Calculated properties

HISS predicts that nitrogen on the oxygen site near the interface of a-Al2O3 on a-In3GaZn2O8 (at a depth of 6.9 Å in amorphous In3GaZn2O8 from interface 1) (remark: one site in one model; shallow levels aren't counted; includes a wider rearrangement of the stack; a more oxidized form may be more stable) has a stable charge state at the a-In3GaZn2O8 VBM of 5 e and a defect charge state with the Fermi level at the conduction band edge of amorphous In3GaZn2O8 of -1 e.